DFT results

1. La3LuNi4Sn2 (Amm2): PET-OMat-S (machine-learned potential) transverse elastic wave velocity in the polycrystal 1.728 km/s, elastic Debye temperature θD 207.6 K
2. HgSnBi2 (Fm-3m, no. 225), aluminum on the tin site (AlSn), 1 out of 8: LDA (remark: doubtful) ΔE_sub -0.1 eV
3. Co2CuAl3 (101) surface (P4/mmm, no. 123), thickness t = 5.4 Å: r2SCAN (remark: doubtful: the cells may be in different spin or electronic states, so their differences needn't come from the stated change) electronic density of states near the Fermi level (within about 0.2 eV) 0.320 states/eV per atom
4. NaAuS2O8 (P21/c, no. 14), neutral vacancy on the sodium sublattice (VNa), relative to the pure elements, supercell of 48 atoms: r2SCAN defect formation energy 6.3 eV
5. AlGa5Te6 (Cm): MVS calculated Eg 1.2 eV
6. Ta2AuAl, slab model of the (110) surface, ca. 8 Å thick, outermost aluminum exchanged for indium: HSE06 electronic density of states near the Fermi level (within about 0.2 eV) 0.532 states/eV per atom
7. AgAu3Al4S2Te6 (P1): HSE12 (remark: doubtful: it includes the strain energy of another functional's geometry) energy relative to the composition-weighted average of Ag2Al2STe3 and Au2Al2STe3 in their P1 forms -3.585 meV atom⁻¹
8. ErPd2Sn, slab model of the (110) surface, film thickness ~9 Å: PBEsol calculated Eg 0.0 eV